N12-SX predicts that Ge (Cmcm) has a calculated minimum vertical band gap of 0.915 eV.

MS2 predicts that TiSi (titanium silicide) (P4/mmm) has a density of states within about 0.2 eV of the Fermi energy of 0.489 states/eV per atom and a ⟨v_F⟩ of 4.958 10⁵ m/s.

HSE06 predicts that VAu4 (Fmmm) has a volume per atom of 16.6 Å³/atom.

MACE-MPA-0 (machine-learned potential) predicts that Sn3Si2 (tin silicide) (I41/amd) has a formation energy from the elements of 0.13 eV per atom.

r2SCAN gives HfTiCN (Pmma) an electron-phonon coupling constant λ of 1.122 and a 300 K electron mean free path of 2.425 nm.

r2SCAN gives GaB3N3As (R3m) a min. optical phonon freq. at Γ (imag. as negative) of 99.22 cm-1.

WC gives SrMnRhAs2 (strontium manganese rhodium arsenide) (F222) a net spin moment of 0.00 μB per atom.

PET-OMat-S (machine-learned potential) predicts that Sc2N (scandium nitride) (P63mc) has a bulk modulus of 91 GPa.

HSE06 predicts that Mo2Si2C (P63/mmc) (in the Mo2Ga2C lattice) has a density of states within about 0.2 eV of the Fermi energy of 0.554 states/eV per atom.

HSE06 gives CsScS2 (cesium scandium sulfide) (P63/mmc) (ε_[1-100] = -1.5%, uniaxial) a calculated minimum vertical band gap of 3.508 eV, a strain energy of 1.421 meV/atom and a uniaxial stress σ (positive in tension) of -1.178 GPa.

PBEsol predicts that LaPtAsO6 (P312) has a bulk modulus of 162 GPa.

optPBE-vdW gives CoCN2 (P63/mmc) a formation energy from the elements of 0.15 eV per atom.